Calculated properties

## 4H-SiC with SiO2 films on its polar faces, C vacancy (charge 0; 6.4 Å into the 4H-SiC from the interface at the Si face (0001) of 4H-SiC; nearest its centre are Si at 1.8 Å, Si at 1.8 Å and Si at 1.9 Å) in a stack
PBEsol on HSE06 geometries results
remark: atoms' shifts narrowly missed their lab check; one small model of the interface
change in Si 2p binding energy on introducing the defect (initial-state model, 2-atom average at 1.8 Å from the defect centre): 0.28 eV
initial-state Si 2p BE shift due to the defect for the atom with the lower of 2 distinct values 1.9 Å from its center: 0.08 eV
initial-state contribution to the defect-induced Si 2p binding-energy shift ΔE_B of an individual atom 1.9 Å from the defect center (algebraically higher of 2 distinct shifts at that distance): 0.14 eV
defect-induced C 1s BE shift without final-state effects (mean of 2 atoms 2.9 Å from the defect center, lower signed value of the 2 site types there): 0.40 eV
initial-state contribution to the defect-induced C 1s binding-energy shift ΔE_B of an individual atom 2.9 Å from the defect center (algebraically higher of 2 distinct shifts at that distance): 0.45 eV
defect-induced initial-state ΔE_B(C 1s) for one atom at a distance of 3.0 Å from the defect center: 0.41 eV

## Si(001) with an overlayer of SiO2 (model 3), Si vacancy with added H (charge 0; spin moment 1 μB; 3.0 Å into the Si from the interface; nearest its centre are H at 0.6 Å, Si at 1.8 Å and Si at 2.1 Å) in a stack
PBEsol on HSE06 geometries results
remark: atoms' shifts narrowly missed their lab check; one small model of the interface; atoms move off their sites
initial-state Si 2p BE shift due to the defect for the atom with the lower of 2 distinct values 3.6 Å from its center: 0.00 eV
initial-state contribution to the defect-induced Si 2p binding-energy shift ΔE_B of an individual atom 3.6 Å from the defect center (algebraically higher of 2 distinct shifts at that distance): 0.11 eV
initial-state Si 2p BE shift due to the defect for the atom with the lower of 2 distinct values 3.7 Å from its center: -0.11 eV
initial-state contribution to the defect-induced Si 2p binding-energy shift ΔE_B of an individual atom 3.7 Å from the defect center (algebraically higher of 2 distinct shifts at that distance): 0.25 eV
defect-induced initial-state ΔE_B(Si 2p) for one atom at a distance of 3.8 Å from the defect center: 0.08 eV
initial-state Si 2p BE shift due to the defect for the atom with the lower of 2 distinct values 3.9 Å from its center: -0.05 eV

## (001) silicon with HfO2 over an interlayer of SiO2, O vacancy (charge 0; 0.1 Å into the amorphous SiO2 from the SiO2/HfO2 interface nearest the channel's upper face; nearest its centre are Si at 1.2 Å, Hf at 1.9 Å and O at 2.3 Å) in a stack
PBEsol on HSE06 geometries results
remark: atoms' shifts narrowly missed their lab check; one small model of the interface
defect-induced initial-state ΔE_B(Si 2p) for one atom at a distance of 1.2 Å from the defect center: -0.33 eV
defect-induced initial-state ΔE_B(Hf 4f) for one atom at a distance of 1.9 Å from the defect center: 0.13 eV
defect-induced initial-state ΔE_B(O 1s) for one atom at a distance of 2.3 Å from the defect center: 0.00 eV
initial-state O 1s BE shift due to the defect for the atom with the lower of 2 distinct values 2.4 Å from its center: -0.18 eV
initial-state contribution to the defect-induced O 1s binding-energy shift ΔE_B of an individual atom 2.4 Å from the defect center (algebraically higher of 2 distinct shifts at that distance): 0.12 eV
defect-induced initial-state ΔE_B(O 1s) for one atom at a distance of 2.5 Å from the defect center: -0.14 eV

## Si3N4 on Si(001), interstitial H (charge +1; 0.9 Å into the amorphous Si3N4 from the interface; nearest its centre are H at 0.0 Å, N at 1.0 Å and N at 2.3 Å) in a stack
PBEsol on HSE06 geometries results
remark: atoms' shifts narrowly missed their lab check; one small model of the interface; a bond of the stack has broken
defect-induced initial-state ΔE_B(Si 2p) for one atom at a distance of 2.9 Å from the defect center: 0.32 eV
defect-induced initial-state ΔE_B(N 1s) for one atom at a distance of 3.2 Å from the defect center: 1.64 eV
defect-induced initial-state ΔE_B(N 1s) for one atom at a distance of 3.3 Å from the defect center: 0.23 eV
initial-state Si 2p BE shift due to the defect for the atom with the lower of 2 distinct values 3.3 Å from its center: 0.30 eV
initial-state contribution to the defect-induced Si 2p binding-energy shift ΔE_B of an individual atom 3.3 Å from the defect center (algebraically higher of 2 distinct shifts at that distance): 0.87 eV
change in Si 2p binding energy on introducing the defect (initial-state model, 2-atom average at 3.4 Å from the defect centre): 0.33 eV